First-principles data

an O vacancy near the interface of amorphous SiO2 on β-Ga2O3(-201) (5.1 Å into the amorphous SiO2 from interface 1, total charge 0, reaction: Si-Si + a free H atom → Si• + H-Si, or a bridge of H) was studied in RPBE (remark: one path at one site in one model; the start is hardly a minimum; not checked against measurements), where its initial-state energy vs. neutral site plus a gas-phase H atom equals 0.34 eV.

near-interface O vacancy in SiO₂/Si(110) (2.6 Å into the amorphous SiO2 from interface 1, total charge 0, reaction: Si-Si + a free H atom → Si• + H-Si, or a bridge of H) was studied in RPBE (remark: one path at one site in one model; not checked against measurements), where its initial-state energy vs. neutral site plus a gas-phase H atom equals 0.39 eV and its final-state energy vs. neutral site plus a gas-phase H atom equals -0.59 eV.